Simulation summary

orthorhombic Ni2GeSi [#26], (010) face, 16.9 Å film by DFT-r2SCAN => DOS near E_F (about ±0.2 eV) 0.401 states/eV per atom
orthorhombic TiNbGe2Si2 [#22], (110) face, 4.2 Å film by rev-vdW-DF2 => DOS near E_F (about ±0.2 eV) 0.475 states/eV per atom
CdO [Fm-3m], (001) surface, 12.0 Å film by optB86b-vdW => DOS near E_F (about ±0.2 eV) 0.061 states/eV per atom
fluorite-type CoSi2 by DFT-PBE => DOS near E_F (about ±0.2 eV) 0.332 states/eV per atom, avg. Fermi velocity v_F 7.664 10⁵ m/s
marcasite-type CuSe2, (010) face, 12.5 Å film by DFT-PBEsol => DOS near E_F (about ±0.2 eV) 0.521 states/eV per atom
hexagonal In [#194], (10-10) face, 14.5 Å film by DFT-PBEsol => DOS near E_F (about ±0.2 eV) 0.471 states/eV per atom
PtFe3, slab model of the (111) surface, about 8 Å thick, with Au for the outermost Pt by DFT-r2SCAN => DOS near E_F (about ±0.2 eV) 1.048 states/eV per atom, DOS spin polarization near E_F -64.85 %, highest spin magnetic moment among all atomic sites 3.096 Bohr magnetons
rhombohedral Li5Sn2 [#166], (0001) face, 19.8 Å film by PBE+SOC => DOS near E_F (about ±0.2 eV) 0.354 states/eV per atom
monoclinic TiCrTe4 [#12] by rev-vdW-DF2 => DOS near E_F (about ±0.2 eV) 0.414 states/eV per atom, DOS spin polarization near E_F 34.44 %, highest spin magnetic moment among all atomic sites 2.660 Bohr magnetons
orthorhombic TiSi [#65] by DFT-PBEsol => DOS near E_F (about ±0.2 eV) 0.542 states/eV per atom, avg. Fermi velocity v_F 4.386 10⁵ m/s
orthorhombic Hf2TiC3 [#71] by DFT-r2SCAN => DOS near E_F (about ±0.2 eV) 0.124 states/eV per atom
TiZrTe4 [P2/m], sheet, 1 layer by RPBE (remark: doubtful: the k-mesh, or the interpolation on it, may be too coarse) => DOS near E_F (about ±0.2 eV) 0.302 states/eV per atom
hexagonal La3Y [#194], (0001) face, 9.0 Å film by DFT-PBE => DOS near E_F (about ±0.2 eV) 2.502 states/eV per atom
monoclinic PdNiSi2 [#11], (010) face, 5.1 Å film by DFT-PBEsol => DOS near E_F (about ±0.2 eV) 0.372 states/eV per atom
famatinite-type Cu3SbSe4 by WC => DOS near E_F (about ±0.2 eV) 0.310 states/eV per atom
orthorhombic WC [#63], (001) face, 8.9 Å film by DFT-r2SCAN => DOS near E_F (about ±0.2 eV) 0.527 states/eV per atom